Simulation summary

[r2SCAN on r2SCAN+rVV10 geometries] isolated slab of 6 cation layers cleaved from bulk rutile GeO2 (P42/mnm) along the (101) plane, 2×1 surface cell, 46 Å², top and bottom faces each with 1 substitutions of 2 F for one O (remark: not checked against measurements): surface energy (mean of both faces, relative to the crystal and free HF and H2O at 0 K) = 1.2 J m⁻², energy relative to bulk rutile (P42/mnm) and free HF and H2O at 0 K = 285.1 meV per cation, reaction energy relative to the bare film per O replaced by 2 F, consuming HF and releasing H2O (negative if favorable) = -1.759 eV, absolute vacuum-level difference between the two surfaces = 0.00 eV
[r2SCAN+rVV10] a free-standing (101) film of 6 cation layers cut from tetragonal (P42/nmc) ZrO2, indexed on a 3.6 × 3.6 × 5.2 Å cell, bare, doped with 1 Zn for Zr and 1 O vacancy per 45 Å² cell, dopants in the outermost cation layer (remark: not checked against measurements; the doped film is only metastable): mean Zn ECoN = 3.5, average Zn bond length = 1.981 Å, average Bader charge of Zn = 1.33 e, shortest Zn–vacancy distance d(Zn–V_O) = 2.33 Å, average change in host bond vectors far from the dopant sites = 0.02 Å